Simulation summary

| Compound | Space group | Functional | Site magnetic moment (max.) [μB] | Saturation magnetization [T] | Ferromagnetic stabilization energy relative to the lowest competing magnetic order [meV per magnetic atom] |
|---|---|---|---|---|---|
| GaFe2LaCa2O8 | Pm, #6 | hybrid DFT (HSE06) | 3.95 | 0.00 | -119 |